First-principles data

According to r2SCAN+rVV10, Ga17Ge28Se55 glass (remark: a learned potential made the glass) has a density ρ of 4.754 g/cm^3, a Young's modulus of 31.9 GPa, a mean coordination number (MCN) of 3.05, a bond length (mean) of 2.476 Å and a formation energy E_f of -0.329 eV per atom.
According to r2SCAN+rVV10, As10Se34Te56 glass (remark: a learned potential made the glass) has a density ρ of 5.268 g/cm^3, a Young's modulus of 17.8 GPa, a mean coordination number (MCN) of 2.26, a bond length (mean) of 2.650 Å and a formation energy E_f of 0.0807 eV per atom.
At the r2SCAN+rVV10 level, Y0.5Zr0.5O1.75 glass (remark: a learned potential made the glass) shows a density ρ of 5.347 g/cm^3, a Young's modulus of 129 GPa, an average cation CN of 6.49, a bond length (mean) of 2.217 Å and a formation energy E_f of -3.76 eV per atom.
According to r2SCAN, amorphous W50Cu29Ni21 (remark: a learned potential made the glass) has a density ρ of 14.81 g/cm^3, a mean coordination number (MCN) of 12.4, a bond length (mean) of 2.694 Å and a formation energy E_f of 0.330 eV per atom.